Compound, Space group, Theory, Result
Mg3Sb2, Ia-3, r2SCAN+rVV10, minimum Mg–Sb interatomic distance 2.81 Å
Eu3InP3, Pnma, r2SCAN+rVV10, minimum In–P interatomic distance 2.59 Å; minimum Eu–P interatomic distance 2.92 Å
LaGa2Ge2, P-3m1, DFT-r2SCAN, minimum Ga–Ge interatomic distance 2.54 Å; minimum La–Ge interatomic distance 3.16 Å
CuAuTe, C2/m, r2SCAN+rVV10, d_NN(Cu–Cu) 2.57 Å; minimum Cu–Au interatomic distance 2.62 Å; minimum Cu–Te interatomic distance 2.65 Å
TaNi6Ga, P-6m2, DFT-r2SCAN, d_NN(Ni–Ni) 2.46 Å; minimum Ni–Ga interatomic distance 2.54 Å; minimum Ta–Ni interatomic distance 2.54 Å
TiNbMoAl, F-43m, DFT-r2SCAN, minimum Nb–Mo interatomic distance 2.77 Å; minimum Ti–Al interatomic distance 2.77 Å; minimum Ti–Mo interatomic distance 2.77 Å
Sr2AlNbO6, Fm-3m, DFT-r2SCAN, minimum Al–O interatomic distance 1.91 Å; minimum Nb–O interatomic distance 1.98 Å; minimum Sr–O interatomic distance 2.75 Å
C9H11NO5S, P21, r2SCAN+rVV10, minimum H–O interatomic distance 1.00 Å; minimum H–N interatomic distance 1.03 Å; minimum C–H interatomic distance 1.08 Å; minimum C–O interatomic distance 1.21 Å; d_NN(C–C) 1.39 Å; minimum O–S interatomic distance 1.45 Å
Zn2InSb2, I4/mmm, r2SCAN+rVV10, minimum Zn–Sb interatomic distance 2.72 Å; minimum In–Sb interatomic distance 3.46 Å
Mg5Pd6Ga, Immm, DFT-r2SCAN, minimum Pd–Ga interatomic distance 2.64 Å; minimum Mg–Pd interatomic distance 2.69 Å
PtCu2Au, Fm-3m, DFT-r2SCAN, minimum Cu–Au interatomic distance 2.62 Å; minimum Pt–Cu interatomic distance 2.62 Å
Nb12VAl3, Pmmm, DFT-r2SCAN, d_NN(Nb–Nb) 2.53 Å; minimum Nb–V interatomic distance 2.86 Å; minimum Nb–Al interatomic distance 2.89 Å
CuC10O2N2H8S2, P-1, r2SCAN+rVV10, minimum H–C interatomic distance 1.08 Å; minimum N–O interatomic distance 1.33 Å; minimum N–C interatomic distance 1.35 Å; minimum C–S interatomic distance 1.71 Å; minimum Cu–O interatomic distance 1.94 Å
Sr3MnBr8, C222, r2SCAN+U+rVV10, minimum Mn–Br interatomic distance 2.69 Å; minimum Sr–Br interatomic distance 2.99 Å
Rb3LiCu2Br8, C2/m, r2SCAN+U+rVV10, minimum Cu–Br interatomic distance 2.31 Å; minimum Li–Br interatomic distance 2.56 Å; minimum Rb–Br interatomic distance 3.32 Å
Sc6Pd5Ga, Cmmm, DFT-r2SCAN, minimum Sc–Pd interatomic distance 2.80 Å; minimum Sc–Ga interatomic distance 2.88 Å